Relaxed structures from a DFT study of the reaction Si-CH3 + CH3OH → Si-OCH3 + CH4 of one molecule with one Si-CH3 bond in hydrogenated amorphous silicon carbide (SiC:H) with 42% H (modelled as Si40C44H60)

They can include metastable forms, forms that only their symmetry keeps from distorting, and reference structures, such as a clean host or a free molecule. Many lattices were held, and may come from another functional. Learned potentials proposed many of the starting structures, and made any amorphous part.

A cell of the film after the reaction, with the volatile product taken out (44 C, 60 H, 1 O and 40 Si atoms), relaxed in r2SCAN+rVV10:
145
Lattice="11.2553 -0.079 0.1815 -0.0796 11.4437 -0.0946 0.1815 -0.0948 11.2771" pbc="T T T"
C 4.265 9.888 0.006
C 0.949 3.112 0.115
Si 0.567 6.896 0.106
Si 8.359 10.862 0.079
H 6.235 7.972 0.16
C 6.766 2.892 0.411
C 2.177 6.015 0.418
H 9.745 5.693 0.644
C 1.852 0.212 0.67
H 1.94 8.973 0.742
H 3.415 3.679 0.946
H 6.829 5.94 0.866
Si 8.063 1.693 1.066
C 9.527 2.928 1.149
Si 2.074 4.298 1.053
H 2.869 6.58 1.052
H 4.508 10.086 1.057
H 6.436 3.524 1.246
Si 9.042 8.119 1.21
H 4.617 1.814 1.273
Si 11.255 -0.072 1.362
Si 11.165 2.164 1.629
C 10.88 7.778 1.616
H 9.143 3.792 1.708
C 8.195 9.779 1.688
H 0.159 8.742 1.786
H 7.134 9.512 1.821
C 7.062 6.259 1.89
O 8.36 6.818 1.976
H 6.291 6.968 2.22
Si 2.535 0.862 2.32
C 4.353 1.537 2.296
H 7.034 5.385 2.546
H 10.819 7.094 2.475
H 5.555 10.486 2.574
C 7.565 1.069 2.834
H 4.185 4.309 2.834
C 1.638 4.751 2.847
H 0.588 5.099 2.823
C 1.03 1.978 2.889
C 10.597 10.917 3.048
Si 5.704 0.46 3.101
H 2.241 5.624 3.122
Si 8.656 10.997 3.098
Si 4.456 3.007 3.492
H 8.729 3.526 3.6
H 2.284 10.193 3.84
C 2.183 11.284 3.822
H 9.835 8.265 3.893
Si 7.708 2.532 4.015
Si 1.598 3.297 3.985
Si 0.528 0.627 4.066
C 6.03 3.247 4.421
Si 10.314 9.573 4.402
H 6.217 6.04 4.49
H 7.155 8.308 4.678
C 3.156 2.58 4.769
C 5.191 0.443 4.932
C 8.798 10.513 4.933
Si 3.316 0.699 5.184
H 9.949 4.813 5.179
H 3.453 5.551 5.219
H 5.378 10.901 5.221
Si 5.888 4.877 5.347
H 1.041 8.707 5.438
C 0.107 9.213 5.721
Si 7.779 9.178 5.717
Si 6.021 1.91 5.783
C 7.968 1.973 5.787
Si 0.252 3.205 5.814
H 10.405 6.759 5.869
C 11.126 1.195 5.989
C 4.102 5.089 5.977
C 10.045 4.28 6.131
Si 9.263 0.605 6.155
H 0.38 10.116 6.277
Si 3.395 3.399 6.403
H 4.572 8.409 6.611
Si 8.437 3.564 6.714
H 6.386 11.06 6.697
H 4.162 5.804 6.801
C 6.976 4.853 6.877
H 10.316 5.035 6.877
Si 10.378 7.82 6.903
C 6.723 10.053 6.889
C 2.73 0.374 7.004
H 2.664 9.097 6.977
C 4.946 2.475 7.237
C 1.628 3.191 7.166
C 8.573 8.211 7.195
Si 1.185 1.337 7.338
H 2.979 7.259 7.594
Si 5.405 9.099 7.629
Si 7.471 6.604 7.797
C 8.931 0.159 7.948
H 0.346 6.217 7.918
Si 2.79 10.208 7.936
Si 4.138 0.983 8.124
H 8.819 3.043 8.051
H 1.407 3.729 8.098
H 8.081 0.801 8.244
Si 5.946 3.797 8.164
Si 8.037 9.964 8.17
H 2.538 5.856 8.499
C 11.142 7.075 8.47
H 10.631 9.893 8.505
C 4.557 10.595 8.463
H 9.743 0.452 8.603
C 2.897 6.892 8.625
C 6.091 7.634 8.701
H 8.582 4.595 8.785
H 6.922 3.016 8.962
C 0.653 0.971 9.128
C 8.38 5.613 9.111
H 3.176 2.781 9.232
Si 1.364 7.815 9.326
C 4.973 4.799 9.414
Si 4.639 6.64 9.384
C 1.753 9.677 9.437
Si 0.162 10.646 9.39
H 10.998 1.475 9.498
H 3.989 4.339 9.546
H 10.32 3.196 9.644
C 3.464 1.818 9.678
Si 9.85 6.466 9.758
H 7.743 5.52 10.005
C 7.335 10.078 9.974
H 9.439 8.722 10.144
Si 5.516 10.698 10.07
Si 7.171 8.248 10.226
H 4.269 2.067 10.375
H 5.482 4.605 10.37
H 5.71 0.669 10.556
Si 1.865 1.489 10.56
C 8.97 7.854 10.605
H 2.806 5.887 10.705
H 4.568 6.997 10.813
H 7.448 3.444 10.962
Si 10.746 3.645 10.998
C 10.661 5.476 11.107
Si 2.595 9.98 11.136
C 10.431 10.463 11.142
H 6.067 2.38 11.206
H 4.604 8.716 11.152
H 10.598 9.402 11.351

A cell of the film after the gas was taken out (44 C, 60 H and 40 Si atoms), relaxed in r2SCAN+rVV10:
144
Lattice="11.2553 -0.079 0.1815 -0.0796 11.4437 -0.0946 0.1815 -0.0948 11.2771" pbc="T T T"
C 0.871 3.049 0.023
Si 0.48 6.836 0.01
H 6.17 7.821 0.077
C 6.707 2.871 0.335
C 2.089 5.953 0.319
H 9.664 5.62 0.546
C 1.774 0.149 0.578
H 1.856 8.909 0.653
H 3.338 3.621 0.848
H 2.785 6.52 0.946
Si 7.981 1.639 0.975
Si 1.995 4.237 0.957
H 4.424 10.039 0.975
C 9.452 2.865 1.061
Si 8.919 8.04 1.136
H 4.539 1.741 1.181
H 6.478 3.565 1.159
Si 11.098 11.308 1.173
H 7.646 5.874 1.281
Si 11.089 2.099 1.537
C 10.782 7.703 1.524
H 9.07 3.725 1.628
C 8.118 9.737 1.595
H 0.047 8.681 1.68
H 7.054 9.486 1.727
C 7.918 6.678 1.977
Si 2.457 0.796 2.23
C 4.275 1.469 2.205
H 10.77 7.029 2.393
H 6.983 7.072 2.386
H 5.48 10.422 2.489
C 7.486 1.012 2.743
H 4.104 4.242 2.74
H 0.511 5.033 2.728
C 0.953 1.914 2.798
C 1.562 4.688 2.752
H 8.469 6.228 2.813
Si 5.627 0.397 3.013
H 2.162 5.561 3.027
Si 8.579 10.944 3.004
C 10.52 10.856 2.955
Si 4.378 2.942 3.395
H 8.646 3.468 3.507
C 2.105 11.22 3.733
H 9.741 8.209 3.795
H 2.204 10.129 3.752
Si 7.628 2.472 3.922
Si 1.522 3.234 3.892
Si 0.451 0.565 3.976
C 5.949 3.177 4.327
H 6.148 5.951 4.328
Si 10.231 9.514 4.308
H 7.057 8.268 4.603
C 3.079 2.516 4.674
C 5.113 0.379 4.844
C 8.719 10.458 4.842
Si 3.239 0.637 5.093
H 9.875 4.748 5.076
H 3.374 5.489 5.107
H 5.299 10.837 5.133
Si 5.813 4.817 5.229
H 0.951 8.615 5.328
C 0.029 9.137 5.618
Si 7.696 9.134 5.635
Si 5.942 1.849 5.692
C 7.89 1.915 5.696
Si 0.175 3.144 5.72
H 10.296 6.701 5.778
C 11.048 1.134 5.899
C 4.028 5.033 5.864
C 9.969 4.221 6.032
Si 9.184 0.547 6.069
H 0.325 10.036 6.169
Si 3.321 3.343 6.304
H 4.495 8.369 6.516
Si 8.357 3.51 6.615
H 6.31 11.019 6.623
H 4.088 5.754 6.685
C 6.896 4.804 6.769
H 10.243 4.98 6.772
Si 10.289 7.764 6.812
C 6.644 10.01 6.809
C 2.654 0.315 6.914
H 2.587 9.041 6.889
C 4.867 2.42 7.143
C 1.553 3.134 7.071
C 8.488 8.162 7.11
Si 1.11 1.279 7.246
H 2.879 7.192 7.485
Si 5.325 9.052 7.542
Si 7.384 6.553 7.702
H 0.26 6.159 7.82
Si 2.713 10.151 7.849
C 8.853 0.1 7.866
Si 4.059 0.929 8.034
H 8.738 2.995 7.955
H 1.334 3.671 8.004
Si 5.865 3.747 8.061
Si 7.955 9.906 8.092
H 8.008 0.747 8.163
H 2.448 5.79 8.396
C 11.055 7.016 8.375
H 10.563 9.838 8.402
C 4.477 10.543 8.382
H 9.671 0.393 8.514
C 2.805 6.827 8.516
C 6.004 7.581 8.607
H 8.497 4.542 8.684
H 6.843 2.967 8.858
C 0.58 0.912 9.035
C 8.29 5.557 9.016
H 3.101 2.728 9.148
Si 1.279 7.754 9.228
C 4.899 4.75 9.317
Si 4.547 6.587 9.278
C 1.676 9.614 9.347
Si 0.087 10.586 9.296
H 10.924 1.413 9.408
H 3.924 4.278 9.473
C 3.388 1.763 9.589
H 10.235 3.124 9.556
Si 9.762 6.409 9.663
H 7.655 5.458 9.911
C 7.249 10.008 9.899
Si 5.437 10.643 9.99
Si 7.087 8.171 10.145
H 9.362 8.664 10.06
H 4.196 2.005 10.284
H 5.428 4.575 10.266
H 5.643 0.616 10.475
Si 1.79 1.427 10.469
C 8.889 7.796 10.515
H 2.713 5.822 10.603
H 4.458 6.952 10.703
H 7.379 3.353 10.822
Si 10.665 3.577 10.906
C 10.577 5.411 11.009
Si 2.516 9.915 11.047
C 10.351 10.405 11.045
H 4.54 8.659 11.079
H 5.952 2.399 11.21
C 4.369 9.736 11.202
H 10.504 9.343 11.259
Si 8.463 10.712 11.265

A cell of the film with the gas or its products, at a minimum along the reaction's path (45 C, 64 H, 1 O and 40 Si atoms), relaxed in r2SCAN+rVV10:
150
Lattice="11.3069 0.6532 0.2007 0.643 11.8084 0.0345 0.1989 0.0314 11.1319" pbc="T T T"
C 1.853 7.043 0.076
H 2.954 6.967 0.139
C 3.991 3.063 0.333
Si 8.915 5.457 0.278
H 11.081 6.371 0.433
C 9.677 0.574 0.463
H 3.592 2.068 0.54
H 3.013 10.581 0.556
Si 9.092 2.352 0.741
C 7.172 2.482 0.709
H 1.474 6.305 0.777
Si 5.664 5.657 0.861
H 5.394 7.127 0.852
Si 1.426 8.701 0.907
C 10.829 9.469 1.018
Si 6.565 0.791 1.167
C 10.301 6.285 1.198
H 1.518 4.522 1.386
C 7.414 5.336 1.544
H 5.609 10.442 1.521
H 5.215 0.931 1.731
Si 3.949 4.265 1.749
C 8.166 8.446 1.78
Si 10.059 11.141 1.945
H 10.706 5.638 1.982
Si 10.037 8.006 1.969
H 2.997 1.317 2.126
Si 7.501 3.566 2.223
C 2.174 4.632 2.253
C 9.302 3.038 2.463
H 10.092 3.785 2.544
C 8.224 11.632 2.475
Si 7.525 6.856 2.609
C 2.113 8.665 2.632
C 5.656 10.193 2.591
H 2.034 5.612 2.707
H 5.031 9.303 2.695
H 2.731 7.784 2.839
H 2.72 9.555 2.838
Si 7.507 9.938 2.933
H 1.874 3.874 2.987
C 3.462 1.337 3.115
H 9.398 2.323 3.281
Si 4.633 2.838 3.384
H 5.301 6.082 3.432
H 11.705 7.039 3.395
C 6.542 2.709 3.532
H 8.635 6.635 3.579
H 5.369 7.828 3.571
C 5.97 6.924 3.661
C 10.936 7.767 3.7
Si 0.642 8.695 3.746
C 10.884 10.873 3.686
Si 4.89 11.531 3.692
H 2.636 1.496 3.832
H 11.542 11.729 3.929
Si 7.104 0.96 3.999
H 3.836 10.789 4.384
H 8.061 5.116 4.506
H 3.299 5.803 4.718
C 8.045 9.854 4.846
C 5.502 0.329 4.88
H 0.935 4.486 4.924
H 9.306 1.519 5.103
H 1.043 8.773 5.143
C 4.51 3.409 5.15
Si 6.406 3.562 5.191
Si 9.654 10.895 5.16
C 8.473 0.833 5.294
H 2.269 10.514 5.344
C 7.464 5.064 5.433
Si 6.586 6.707 5.403
Si 10.37 7.343 5.543
H 1.464 2.975 5.617
O 3.307 8.721 5.602
Si 3.261 4.667 5.685
C 1.477 4.061 5.78
Si 8.275 8.232 5.78
H 4.262 8.758 5.766
Si 4.884 1.735 6.001
Si 6.736 10.732 5.966
H 9.463 3.54 6.06
C 2.732 9.91 6.13
H 5.661 9.72 6.247
H 2.588 0.996 6.291
H 11.449 8.058 6.265
H 5.464 6.79 6.378
C 6.543 2.345 6.573
H 3.481 10.515 6.637
Si 8.806 4.721 6.698
H 1.938 9.644 6.836
H 0.155 0.128 6.949
C 10.236 10.537 6.944
Si 7.793 1.061 7.043
C 3.377 1.273 7.003
H 3.63 5.259 6.993
C 10.163 6.001 7.019
H 10.925 9.69 6.952
H 11.098 2.725 7.218
Si 0.426 4.375 7.327
H 3.01 2.143 7.561
C 7.441 11.358 7.621
H 3.488 0.443 7.701
H 2.963 8.047 7.654
C 8.364 8.353 7.652
H 5.454 4.475 7.758
Si 6.415 3.371 8.009
Si 11.084 11.852 7.977
C 11.105 3.356 8.11
H 7.393 8.129 8.108
Si 8.762 10.067 8.07
H 6.54 6.46 8.236
H 11.57 8.596 8.195
C 8.059 4.198 8.325
Si 9.67 7.215 8.494
C 9.026 1.197 8.628
H 0.552 2.252 8.573
H 2.494 4.497 8.677
C 2.859 8.048 8.745
H 3.306 10.788 8.682
C 1.52 4.996 8.794
H 4.611 2.354 8.988
Si 9.459 3.114 8.996
H 3.854 7.8 9.149
C 11.24 8.086 9.116
C 5.676 2.175 9.194
Si 7.297 5.676 9.237
Si 6.504 12.126 9.161
Si 2.417 9.806 9.33
H 5.169 11.485 9.273
Si 1.618 6.785 9.387
C 11.921 10.984 9.398
H 1.049 4.501 9.663
H 5.018 5.098 9.799
C 9.153 9.979 9.909
C 8.62 6.739 10.063
Si 10.88 9.568 10.187
H 0.918 0.959 10.292
C 5.975 4.944 10.32
Si 9.201 11.845 10.256
H 3.621 3.49 10.609
H 6.721 8.76 10.604
C 9.8 3.771 10.749
Si 0.93 11.453 10.653
C 7.389 11.776 10.736
Si 5.938 3.089 10.766
H 10.894 3.891 10.828
Si 8.169 8.536 10.892
H 7.203 10.721 10.939
C 2.312 10.248 11.18

A cell of the film with the gas or its products, at a minimum along the reaction's path (45 C, 64 H, 1 O and 40 Si atoms), relaxed in r2SCAN+rVV10:
150
Lattice="11.3069 0.6532 0.2007 0.643 11.8084 0.0345 0.1989 0.0314 11.1319" pbc="T T T"
C 1.853 7.042 0.074
H 2.951 6.955 0.149
C 3.998 3.065 0.328
Si 8.916 5.457 0.275
H 11.077 6.373 0.422
C 9.682 0.575 0.461
H 3.599 2.071 0.534
H 3.014 10.586 0.562
Si 9.097 2.353 0.738
C 7.177 2.483 0.707
H 1.458 6.309 0.772
H 5.398 7.131 0.843
Si 5.668 5.66 0.854
Si 1.427 8.703 0.896
C 10.832 9.47 1.017
Si 6.571 0.791 1.165
C 10.303 6.286 1.192
H 1.526 4.521 1.375
C 7.416 5.339 1.542
H 5.605 10.435 1.522
H 5.222 0.929 1.73
Si 3.956 4.268 1.742
C 8.166 8.447 1.774
Si 10.062 11.142 1.942
H 10.713 5.638 1.972
Si 10.032 8.004 1.961
H 3.01 1.329 2.118
Si 7.506 3.568 2.22
C 2.178 4.628 2.245
C 9.307 3.041 2.459
H 10.098 3.788 2.539
C 8.231 11.632 2.473
Si 7.522 6.859 2.609
C 2.121 8.651 2.624
C 5.658 10.196 2.593
H 2.032 5.606 2.704
H 5.04 9.303 2.711
H 2.738 7.758 2.787
H 2.739 9.534 2.829
Si 7.509 9.94 2.934
H 1.88 3.866 2.974
C 3.473 1.348 3.108
H 9.402 2.329 3.281
Si 4.643 2.845 3.379
H 5.294 6.093 3.42
H 11.695 7.027 3.388
C 6.549 2.71 3.529
H 8.635 6.641 3.576
H 5.377 7.838 3.604
C 5.969 6.926 3.663
C 10.932 7.761 3.694
Si 0.633 8.684 3.72
C 10.894 10.87 3.689
Si 4.891 11.537 3.691
H 2.644 1.506 3.822
H 11.553 11.724 3.933
Si 7.107 0.959 3.998
H 3.816 10.812 4.368
H 8.075 5.117 4.498
H 3.283 5.814 4.733
C 8.05 9.853 4.843
C 5.506 0.331 4.877
H 0.941 4.465 4.918
H 9.313 1.516 5.097
C 4.52 3.42 5.146
H 1.075 8.737 5.117
Si 6.418 3.565 5.186
H 2.819 8.191 5.172
Si 9.653 10.891 5.16
C 8.479 0.831 5.29
H 2.291 10.48 5.344
C 7.478 5.065 5.424
Si 6.574 6.7 5.408
Si 10.357 7.341 5.54
H 1.477 2.965 5.629
O 3.458 8.749 5.642
Si 3.265 4.662 5.691
C 1.484 4.053 5.78
Si 8.262 8.231 5.778
Si 4.893 1.738 5.994
Si 6.721 10.721 5.969
H 9.477 3.539 6.061
C 2.765 9.884 6.133
H 5.655 9.717 6.24
H 2.598 0.995 6.281
H 11.436 8.064 6.258
H 5.461 6.745 6.385
C 6.551 2.347 6.568
H 3.508 10.499 6.634
Si 8.813 4.72 6.692
H 1.976 9.605 6.843
H 0.165 0.126 6.947
C 10.243 10.538 6.941
Si 7.799 1.06 7.039
C 3.386 1.272 6.995
H 3.628 5.26 6.998
C 10.17 6.001 7.016
H 10.93 9.689 6.951
H 11.109 2.723 7.221
Si 0.431 4.375 7.325
H 3.016 2.134 7.561
C 8.369 8.354 7.649
C 7.448 11.362 7.617
H 3.503 0.436 7.685
H 3.065 8.056 7.684
H 5.46 4.475 7.755
Si 6.422 3.372 8.005
Si 11.092 11.853 7.973
C 11.113 3.357 8.112
H 7.4 8.131 8.108
Si 8.765 10.069 8.065
H 6.546 6.462 8.232
H 11.576 8.603 8.191
C 8.066 4.199 8.32
Si 9.676 7.217 8.491
C 9.034 1.198 8.625
H 0.558 2.257 8.578
H 2.497 4.492 8.68
H 3.312 10.798 8.685
C 1.527 4.999 8.79
C 2.888 8.052 8.765
H 4.618 2.354 8.983
Si 9.464 3.115 8.994
C 11.249 8.088 9.111
C 5.684 2.176 9.19
Si 7.303 5.678 9.231
H 3.861 7.807 9.222
Si 6.511 12.126 9.156
Si 2.429 9.81 9.332
H 5.175 11.487 9.271
Si 1.629 6.789 9.381
C 11.93 10.984 9.396
H 1.048 4.512 9.659
H 5.026 5.098 9.792
C 9.159 9.98 9.905
C 8.626 6.74 10.059
Si 10.886 9.569 10.182
H 0.923 0.96 10.289
C 5.982 4.945 10.315
Si 9.206 11.846 10.252
H 3.629 3.493 10.603
H 6.725 8.761 10.595
Si 0.934 11.455 10.65
C 9.803 3.772 10.747
C 7.395 11.777 10.733
Si 5.945 3.09 10.761
H 10.896 3.894 10.826
Si 8.172 8.538 10.887
H 7.208 10.723 10.936
C 2.316 10.253 11.183

A cell of the film with the gas or its products, at a minimum along the reaction's path (45 C, 64 H, 1 O and 40 Si atoms), relaxed in r2SCAN+rVV10:
150
Lattice="11.3069 0.6532 0.2007 0.643 11.8084 0.0345 0.1989 0.0314 11.1319" pbc="T T T"
Si 8.96 5.306 0.207
C 4.068 2.974 0.303
H 11.156 6.218 0.402
H 3.024 10.444 0.388
C 10.277 12.192 0.433
H 3.62 2.007 0.512
H 1.649 6.13 0.508
C 7.205 2.319 0.644
Si 9.112 2.183 0.664
Si 5.726 5.516 0.806
H 5.462 6.986 0.795
Si 1.46 8.546 0.751
C 10.86 9.31 0.916
Si 6.58 0.629 1.092
C 10.35 6.134 1.14
H 1.596 4.402 1.264
C 7.472 5.179 1.487
H 5.604 10.311 1.463
H 5.247 0.779 1.681
Si 4.011 4.158 1.723
C 8.203 8.291 1.713
H 3.164 1.053 1.919
H 10.727 5.484 1.936
Si 10.084 7.865 1.896
Si 10.057 10.969 1.876
C 2.222 4.566 2.145
Si 7.535 3.4 2.157
C 9.334 2.863 2.391
C 8.227 11.459 2.404
H 10.123 3.611 2.481
H 2.071 5.578 2.521
Si 7.573 6.701 2.55
C 2.156 8.529 2.477
C 5.649 10.019 2.522
H 5.037 9.117 2.579
H 2.778 9.419 2.635
H 2.785 7.652 2.677
H 1.885 3.867 2.918
Si 7.508 9.773 2.865
C 3.479 1.128 2.962
H 0.452 6.261 3.145
H 9.432 2.138 3.201
Si 4.634 2.643 3.301
H 5.33 5.951 3.338
H 2.557 1.346 3.525
C 6.549 2.548 3.455
H 8.679 6.49 3.532
H 5.42 7.698 3.475
C 6.003 6.785 3.579
C 11.006 7.664 3.639
C 10.912 10.724 3.621
Si 4.872 11.332 3.646
Si 0.736 8.592 3.667
Si 7.111 0.789 3.913
H 11.518 11.619 3.857
H 8.012 4.961 4.418
H 3.821 10.584 4.394
H 3.354 5.586 4.634
H 0.945 4.455 4.822
C 8.045 9.694 4.768
C 6.163 11.961 4.816
H 9.301 1.362 5.025
H 1.316 8.739 5.033
C 4.482 3.165 5.084
Si 6.393 3.396 5.112
Si 9.651 10.731 5.082
C 8.472 0.67 5.215
H 2.475 0.852 5.328
Si 6.574 6.569 5.331
H 1.356 2.866 5.407
C 7.427 4.915 5.352
Si 10.39 7.237 5.462
Si 3.257 4.448 5.601
C 1.445 3.933 5.65
Si 8.278 8.08 5.701
Si 4.955 1.531 5.914
H 9.447 3.419 5.94
Si 6.719 10.556 5.894
H 5.627 9.564 6.143
H 11.467 7.958 6.186
H 5.45 6.664 6.298
C 2.55 0.584 6.384
C 6.559 2.187 6.499
H 3.03 11.319 6.516
Si 8.796 4.592 6.596
O 3.824 0.93 6.938
H 1.773 1.126 6.919
H 3.626 5.038 6.908
C 10.155 5.88 6.908
H 10.944 9.569 6.878
C 10.218 10.383 6.866
Si 7.792 0.896 6.969
H 12.002 12.461 7.05
H 11.015 2.607 7.09
Si 0.402 4.241 7.204
H 2.645 8.11 7.33
C 7.437 11.2 7.541
C 8.348 8.198 7.572
H 5.453 4.314 7.687
Si 6.434 3.225 7.931
Si 11.033 11.72 7.887
C 11.049 3.234 7.985
H 7.375 7.972 8.02
Si 8.748 9.908 7.992
H 11.498 8.503 8.082
C 8.063 4.074 8.229
H 6.535 6.325 8.186
H 0.481 2.117 8.44
Si 9.662 7.072 8.404
C 2.76 7.995 8.42
H 2.469 4.395 8.55
H 3.27 10.676 8.453
C 8.996 1.056 8.559
H 2.967 2.376 8.599
C 1.502 4.902 8.636
H 3.819 7.753 8.599
H 1.897 0.991 8.801
H 4.696 2.224 8.896
Si 9.436 2.976 8.909
C 11.216 7.967 9.001
C 5.747 2.032 9.134
Si 2.386 9.716 9.144
Si 6.491 11.975 9.074
Si 7.314 5.537 9.166
Si 1.619 6.697 9.173
H 5.154 11.35 9.17
C 2.501 1.718 9.329
C 11.888 10.868 9.293
H 1.023 4.459 9.529
H 5.058 4.951 9.752
C 9.14 9.826 9.833
H 3.251 1.168 9.889
H 1.887 2.302 10.011
C 8.648 6.585 9.99
Si 10.87 9.427 10.091
Si 9.17 11.683 10.186
C 6.02 4.801 10.266
H 0.724 0.836 10.403
H 3.713 3.435 10.59
H 6.734 8.586 10.552
Si 0.873 11.278 10.593
Si 5.989 2.947 10.704
C 9.815 3.608 10.666
H 10.912 3.725 10.717
C 7.361 11.613 10.663
Si 8.186 8.378 10.825
H 7.174 10.559 10.869
C 2.137 6.973 10.976
H 3.242 6.975 10.979
C 2.325 10.103 11.017

A cell of the film after the reaction, with the volatile product taken out (44 C, 60 H, 1 O and 40 Si atoms), relaxed in r2SCAN+rVV10:
145
Lattice="11.3069 0.6532 0.2007 0.643 11.8084 0.0345 0.1989 0.0314 11.1319" pbc="T T T"
Si 8.947 5.311 0.192
C 4.002 2.902 0.254
H 3.056 10.429 0.34
H 11.141 6.218 0.386
C 10.338 12.23 0.391
H 3.604 1.906 0.458
H 1.631 6.143 0.537
Si 9.105 2.199 0.641
C 7.184 2.324 0.619
Si 1.464 8.56 0.736
Si 5.691 5.489 0.791
H 5.406 6.957 0.79
C 10.865 9.325 0.899
Si 6.574 0.63 1.072
C 10.336 6.142 1.127
H 1.55 4.414 1.28
C 7.449 5.179 1.464
H 5.581 10.324 1.472
H 5.233 0.767 1.662
Si 3.967 4.095 1.677
C 8.198 8.297 1.695
Si 10.086 10.99 1.844
H 10.712 5.495 1.925
Si 10.08 7.877 1.879
H 3.022 1.078 2.027
Si 7.514 3.401 2.136
C 2.2 4.538 2.149
C 9.312 2.868 2.372
C 8.24 11.469 2.375
H 10.1 3.617 2.468
Si 7.565 6.702 2.526
C 2.16 8.545 2.463
C 5.646 10.026 2.529
H 2.09 5.544 2.554
H 5.048 9.115 2.588
H 2.774 9.439 2.626
H 2.795 7.671 2.657
Si 7.513 9.782 2.846
H 1.861 3.829 2.913
C 3.447 1.122 3.034
H 0.451 6.271 3.12
H 9.411 2.139 3.177
Si 4.619 2.633 3.299
H 5.332 5.94 3.324
C 6.537 2.546 3.44
H 8.677 6.485 3.5
H 5.412 7.686 3.474
C 6.002 6.776 3.566
C 11.005 7.671 3.622
C 10.92 10.735 3.6
H 2.599 1.315 3.714
Si 0.737 8.599 3.651
Si 4.864 11.325 3.668
H 11.528 11.626 3.847
Si 7.108 0.792 3.9
H 8.039 4.953 4.405
H 3.825 10.574 4.437
H 3.397 5.614 4.643
C 8.05 9.697 4.749
C 6.16 11.964 4.823
H 0.976 4.649 4.857
H 9.301 1.364 5.01
H 1.311 8.741 5.02
C 4.487 3.179 5.079
Si 6.4 3.398 5.098
Si 9.655 10.732 5.059
C 8.474 0.67 5.197
H 1.28 2.992 5.268
C 7.449 4.907 5.336
Si 6.589 6.56 5.314
Si 10.393 7.231 5.45
C 1.442 4.016 5.627
Si 3.274 4.471 5.601
Si 8.284 8.082 5.685
H 2.119 1.357 5.947
Si 4.956 1.545 5.919
Si 6.728 10.555 5.887
H 9.47 3.402 5.963
H 5.641 9.556 6.134
H 11.48 7.942 6.171
H 5.47 6.648 6.287
H 3.096 11.459 6.391
C 6.572 2.191 6.483
Si 8.803 4.581 6.596
C 2.525 0.683 6.711
C 10.217 10.374 6.842
H 3.632 5.046 6.918
C 10.155 5.872 6.913
H 10.934 9.552 6.859
Si 7.798 0.896 6.953
O 3.874 1.015 7.025
H 12.017 12.442 6.998
H 11.119 2.563 7.129
Si 0.413 4.242 7.203
H 2.663 8.041 7.327
C 7.437 11.202 7.533
H 1.936 0.792 7.621
C 8.348 8.198 7.559
H 5.47 4.325 7.659
Si 6.426 3.22 7.919
Si 11.051 11.707 7.851
C 11.108 3.222 8
H 7.375 7.969 8.004
Si 8.749 9.911 7.978
H 11.515 8.47 8.073
C 8.067 4.059 8.23
H 6.535 6.312 8.17
Si 9.658 7.068 8.397
C 2.771 7.942 8.42
H 3.306 10.612 8.414
C 9.019 1.054 8.529
H 0.55 2.158 8.492
H 2.462 4.328 8.572
H 3.828 7.701 8.608
C 1.506 4.864 8.657
H 4.626 2.209 8.87
Si 9.463 2.972 8.894
C 11.223 7.947 8.997
C 5.687 2.031 9.105
Si 2.405 9.676 9.112
Si 6.471 11.977 9.061
Si 7.303 5.525 9.159
Si 1.623 6.664 9.187
H 5.142 11.337 9.195
C 11.91 10.85 9.254
H 1.004 4.42 9.536
H 5.029 4.947 9.73
C 9.153 9.832 9.815
C 8.633 6.587 9.978
Si 10.883 9.427 10.07
H 0.915 0.82 10.151
C 5.989 4.788 10.245
Si 9.193 11.698 10.155
H 3.632 3.332 10.531
H 6.733 8.601 10.537
Si 0.94 11.307 10.509
C 7.381 11.627 10.636
Si 5.947 2.931 10.677
C 9.817 3.621 10.652
H 10.912 3.729 10.727
Si 8.185 8.386 10.809
H 7.197 10.571 10.838
C 2.131 6.968 10.989
H 3.236 6.958 10.998
C 2.347 10.098 10.979
